PBEsol run on cubic Tl₃NbSe₄ in I4̄3m, No. 217 finished: volume = 29.5 Å³/atom
PBE run on SiSn in Pmm2 finished: volume = 27.8 Å³/atom
PET-OMAD-S (machine-learned potential) run on tetragonal Si₅Ge₂C in P4̄2m, No. 111 finished: volume = 17.7 Å³/atom
rev-vdW-DF2 run on rhombohedral GeSb₂SeTe₃ in R3m, No. 160 finished: volume = 29.9 Å³/atom
LDA run on W3Mn in R-3m finished: volume = 14.3 Å³/atom
PET-OMAD-S (machine-learned potential) run on orthorhombic WHfO₄ in Pmmm, No. 47 finished: volume = 11.8 Å³/atom
PET-OMat-S (machine-learned potential) run on tetragonal CoNiSi₄ in P4/mmm, No. 123 finished: volume = 12.9 Å³/atom
PET-OMat-S (machine-learned potential) run on Cd2STe in P3m1 finished: volume = 31.0 Å³/atom
MACE-MPA-0+D3(BJ) (machine-learned potential) run on monoclinic Ba₂SeSO₆ in Pm, No. 6 finished: volume = 17.2 Å³/atom
PBE+D3(BJ) run on monoclinic ordered In₀.₅Al₀.₅Se in Cm, No. 8 finished: volume = 23.9 Å³/atom
SevenNet-l3i5 (machine-learned potential) run on monoclinic TiGeSi in C2/c, No. 15 finished: volume = 15.1 Å³/atom
PET-OMat-S (machine-learned potential) run on cubic WAu₃ in Fm3̄m, No. 225 finished: volume = 17.3 Å³/atom
PBEsol run on monoclinic Pb₄SnTe₄S in C2/m, No. 12 finished: volume = 31.3 Å³/atom
PBE run on ZnHfO3 in R3c finished: volume = 11.8 Å³/atom
PBE run on cubic TaIn₃ in Fm3̄m, No. 225 finished: volume = 23.0 Å³/atom
PBE+D3(BJ) run on trigonal ordered GaTe₀.₇₅Se₀.₂₅ in P3m1, No. 156 finished: volume = 28.6 Å³/atom